First-principles data

[PBEsol] tetragonal MgS (space group P42/mnm): GH = 7.97 GPa, Young's modulus (Voigt–Reuss–Hill average) = 22.74 GPa, elastic tensor component C11 = 50.64 GPa, elastic tensor component C12 = 49.77 GPa, elastic tensor component C13 = 48.08 GPa
[PBEsol] hexagonal Be3As2 (space group P63/mmc): minimum optical phonon frequency ω_min at the Γ point (imaginary modes negative) = -272.4 1/cm, average high-frequency dielectric constant = 11.40, n∞ (orientational average) = 3.376, double refraction (ne − no) = 0.361